First-principles data

formula, space group, case, theory, remark, net magnetic moment μ [μB per atom]
CeAl, -, "slab model of the (110) surface, thickness ≈ 9 Å, La substituted for the outermost Ce", DFT (PBEsol), -, 0.26
Fe9S8, Fm-3m, -, hybrid DFT (HSE06), -, 1.51
Co2PtNi2(110) surface, I4/mmm, 7.3 Å thick, hybrid DFT (HSE06), "doubtful: the run may have ended in a false, metastable or unconverged electronic or spin state", 1.26
PdNi(11-20) surface, P3m1, 4.0 Å thick, DFT (PBEsol), -, 0.58
ZrV2Te6, C2/m, "sheet, 2 layers", HSE06+D3(BJ), "doubtful: the cells may differ in a second way, such as a distortion that only some of them made, so their differences needn't come from the stated change", 0.35
MnAl, Pm-3m, "(110) surface, 10.3 Å film", DFT (PBEsol), -, 1.15
Co3Cu3Sn2, Pmmm, -, BEEF-vdW, doubtful, 0.21
CrSbS3, Pnma, "(001) surface, 18.8 Å film", r2SCAN+rVV10, -, 0.60